Task: estimate the HSE06 result for ordered In0.6Al0.4Sb0.4As0.6 (R3m) (-1% uniaxial strain along [1-100]).
Answer: computed bandgap energy 0.2 eV